DFT results

Within r2SCAN+rVV10, AuNpSrTe3 [No. 63] is found to have a nearest neighbours (Au–Te) of 2.76 Å, a nearest neighbours (Np–Te) of 3.16 Å and a nearest neighbours (Sr–Te) of 3.36 Å.
K3O6Ru2 [No. 146] was studied in DFT-r2SCAN, where its nearest neighbours (Ru–O) equals 1.95 Å and its nearest neighbours (K–O) equals 2.60 Å.
Within r2SCAN+U, CaMn2O4 [No. 88] is found to have a nearest neighbours (Mn–O) of 1.90 Å and a nearest neighbours (Ca–O) of 2.23 Å.
Within DFT-r2SCAN, IK3Li2O6 [No. 12] is found to have a nearest neighbours (I–O) of 1.90 Å, a nearest neighbours (Li–O) of 1.98 Å and a nearest neighbours (K–O) of 2.63 Å.
Within DFT-r2SCAN, Ca2CoGe2 [C2/m] is found to have a nearest neighbours (Co–Ge) of 2.41 Å and a nearest neighbours (Ca–Ge) of 2.98 Å.
Within DFT-r2SCAN, BiCu3S3 [P212121] is found to have a nearest neighbours (Cu–S) of 2.23 Å and a nearest neighbours (Bi–S) of 2.60 Å.
Ba4N2ClF [R-3m] was studied in r2SCAN+rVV10, where its nearest neighbours (Ba–N) equals 2.76 Å, its nearest neighbours (Ba–F) equals 2.91 Å and its nearest neighbours (Ba–Cl) equals 3.30 Å.
Within DFT-r2SCAN, Au2OSc4 [No. 139] is found to have a nearest neighbours (Sc–O) of 2.16 Å and a nearest neighbours (Sc–Au) of 2.65 Å.